Simulation summary

Calculations on Cl8InK2Tl (space group I-4) (3 GPa) with PBEsol yield a static dielectric constant κ of 9.6.
With PBEsol, we obtain for CsHS (space group P21/m) ((010) in-plane biaxial strain of -1%) a static dielectric constant κ of 10.4.